Simulation summary

Compound	Space group	Functional	Volume [Å³/atom]
KRhF6	R-3	DFT (r2SCAN)	14.3
yttrium scandium aluminum oxide (Y₂ScAlO₆)	P2₁/c, monoclinic	DFT-PBE	11.4